First-principles data

| formula | space group | system | functional | maximum distance from Lu to its first-shell neighbors [angstrom] | (010) out-of-plane strain [%] |
|---|---|---|---|---|---|
| yttrium lutetium zirconium phosphide (YLu3Zr2P6) | No. 38 | -1.5% equibiaxial strain in (010) | r2SCAN meta-GGA | 2.739 | 0.355 |